tetragonal Hf8N5 (P-4m2) / DFT (r2SCAN) / volumetric mass density 13.42 g/cc / energy above the lowest-energy combination of other phases 76 meV/atom / cohesive energy of the solid 7.23 eV atom⁻¹ / DOS at E_F 0.43 per eV per atom
monoclinic YCu2Te3 (C2/m) / DFT (PBEsol) / volumetric mass density 6.37 g/cc / energy above the lowest-energy combination of other phases 62 meV/atom / DOS at E_F 0.41 per eV per atom
rhombohedral Ba4PtTi3O12 (R-3m) / DFT (PBEsol) / volumetric mass density 6.75 g/cc / energy above the lowest-energy combination of other phases 5 meV/atom
Cu3Ga (P63/mmc) / r2SCAN+rVV10 / volumetric mass density 9.02 g/cc / energy above the lowest-energy combination of other phases -4 meV/atom / cohesive energy of the solid 3.97 eV atom⁻¹ / DOS at E_F 0.30 per eV per atom
rhombohedral KSbTe2 (R-3m) / r2SCAN+rVV10 / volumetric mass density 4.93 g/cc / energy above the lowest-energy combination of other phases -12 meV/atom / cohesive energy of the solid 2.79 eV atom⁻¹
tetragonal Lu2GeTe (I41/amd) / r2SCAN+rVV10 / volumetric mass density 8.96 g/cc / energy above the lowest-energy combination of other phases 57 meV/atom / cohesive energy of the solid 5.15 eV atom⁻¹ / DOS at E_F 0.11 per eV per atom
orthorhombic PdGeS (Pca21) / r2SCAN+rVV10 / volumetric mass density 6.85 g/cc / energy above the lowest-energy combination of other phases -43 meV/atom / cohesive energy of the solid 4.37 eV atom⁻¹
orthorhombic NiRu2Al3 (Cmmm) / DFT (r2SCAN) / volumetric mass density 7.40 g/cc / energy above the lowest-energy combination of other phases -16 meV/atom / cohesive energy of the solid 5.45 eV atom⁻¹ / DOS at E_F 0.22 per eV per atom
tetragonal CaTiO3 (I4/mcm) / r2SCAN+rVV10 / volumetric mass density 4.07 g/cc / energy above the lowest-energy combination of other phases 18 meV/atom / cohesive energy of the solid 6.63 eV atom⁻¹; vs measured: CaTiO3 (perovskite, Pnma): density 4 g/cm³ (specific gravity)
TaZn3 (Pm-3m) / DFT (r2SCAN) / volumetric mass density 10.66 g/cc / energy above the lowest-energy combination of other phases 14 meV/atom / cohesive energy of the solid 3.20 eV atom⁻¹ / DOS at E_F 0.29 per eV per atom
monoclinic Cs3(SeH)Se (P21/c) / r2SCAN+rVV10 / volumetric mass density 4.21 g/cc / energy above the lowest-energy combination of other phases 52 meV/atom / cohesive energy of the solid 2.73 eV atom⁻¹
Sr3Ga2O6 (I4/mmm) / r2SCAN+rVV10 / volumetric mass density 5.57 g/cc / energy above the lowest-energy combination of other phases 3 meV/atom / cohesive energy of the solid 5.33 eV atom⁻¹
orthorhombic LuPt2Ge (Pnma) / DFT (r2SCAN) / volumetric mass density 15.01 g/cc / energy above the lowest-energy combination of other phases 10 meV/atom / cohesive energy of the solid 5.96 eV atom⁻¹ / DOS at E_F 0.32 per eV per atom
ScPd (Pm-3m), no spin / DFT (r2SCAN) / volumetric mass density 7.03 g/cc / cohesive energy of the solid 4.97 eV atom⁻¹ / DOS at E_F 0.597 per eV per atom
SmCrTeO6 (P-31c) / r2SCAN+U+rVV10 / volumetric mass density 6.22 g/cc / energy above the lowest-energy combination of other phases -8 meV/atom
cubic BaSrZrNbO6 (F-43m) / DFT (r2SCAN) / volumetric mass density 5.99 g/cc / energy above the lowest-energy combination of other phases 42 meV/atom / cohesive energy of the solid 6.61 eV atom⁻¹ / DOS at E_F 0.22 per eV per atom
monoclinic Hf8Ti15TaO48 (Cm) / DFT (r2SCAN) / volumetric mass density 6.19 g/cc / energy above the lowest-energy combination of other phases 44 meV/atom / cohesive energy of the solid 7.12 eV atom⁻¹
cubic ZrIn31Sb32 (P-43m) / r2SCAN+rVV10 / volumetric mass density 5.64 g/cc / energy above the lowest-energy combination of other phases 31 meV/atom / cohesive energy of the solid 2.96 eV atom⁻¹ / DOS at E_F 0.01 per eV per atom
UCoAl (P-62m) / DFT (r2SCAN) / volumetric mass density 10.68 g/cc / energy above the lowest-energy combination of other phases 69 meV/atom / cohesive energy of the solid 4.88 eV atom⁻¹ / DOS at E_F 0.80 per eV per atom
1T-ZrTe2 / r2SCAN+rVV10 / volumetric mass density 6.17 g/cc / energy above the lowest-energy combination of other phases -73 meV/atom / cohesive energy of the solid 4.69 eV atom⁻¹ / DOS at E_F 0.20 per eV per atom; vs measured: density 6.38 g/cm³, cohesive energy 4.58 eV per atom (heats of formation)
Bi8GaIr7O32 (P1) / r2SCANh / volumetric mass density 9.96 g/cc / energy above the lowest-energy combination of other phases 55 meV/atom
tetragonal Cd8Zn23MnTe32 (P-42m) / r2SCAN+rVV10 / volumetric mass density 5.71 g/cc / energy above the lowest-energy combination of other phases 12 meV/atom / cohesive energy of the solid 2.60 eV atom⁻¹
hexagonal Mg2InN (P63/mmc) / DFT (r2SCAN) / volumetric mass density 4.35 g/cc / energy above the lowest-energy combination of other phases 53 meV/atom / cohesive energy of the solid 3.22 eV atom⁻¹ / DOS at E_F 0.24 per eV per atom
hexagonal CaAgBi (P63mc) / DFT (r2SCAN) / volumetric mass density 7.43 g/cc / energy above the lowest-energy combination of other phases -26 meV/atom / cohesive energy of the solid 3.06 eV atom⁻¹
Zr4TaGe4 (P41) / DFT (r2SCAN) / volumetric mass density 8.29 g/cc / energy above the lowest-energy combination of other phases 25 meV/atom / cohesive energy of the solid 5.98 eV atom⁻¹ / DOS at E_F 0.40 per eV per atom
tetragonal Cd2Tl5 (I4/mmm) / r2SCAN+rVV10 / volumetric mass density 11.05 g/cc / energy above the lowest-energy combination of other phases 28 meV/atom / cohesive energy of the solid 2.03 eV atom⁻¹ / DOS at E_F 0.46 per eV per atom
rhombohedral ScAlCO (R-3m) / DFT (r2SCAN) / volumetric mass density 3.58 g/cc / energy above the lowest-energy combination of other phases 15 meV/atom / cohesive energy of the solid 6.43 eV atom⁻¹
orthorhombic Pr3CuSi3 (Imm2) / r2SCAN+rVV10 / volumetric mass density 5.91 g/cc / energy above the lowest-energy combination of other phases 11 meV/atom / DOS at E_F 0.47 per eV per atom
monoclinic AgCdGaTe3 (Cm) / DFT (r2SCAN) / volumetric mass density 5.78 g/cc / energy above the lowest-energy combination of other phases 21 meV/atom / cohesive energy of the solid 2.66 eV atom⁻¹
tetragonal Dy2Cu2Sn (P4/mbm) / DFT (r2SCAN) / volumetric mass density 9.18 g/cc / energy above the lowest-energy combination of other phases 31 meV/atom / DOS at E_F 0.46 per eV per atom
trigonal NaPt2Te3 (P-3m1) / r2SCAN+rVV10 / volumetric mass density 8.37 g/cc / energy above the lowest-energy combination of other phases 10 meV/atom / cohesive energy of the solid 4.05 eV atom⁻¹
Sr2Pd2Sn (Fdd2) / r2SCAN+rVV10 / volumetric mass density 6.62 g/cc / energy above the lowest-energy combination of other phases -16 meV/atom / cohesive energy of the solid 4.03 eV atom⁻¹ / DOS at E_F 0.09 per eV per atom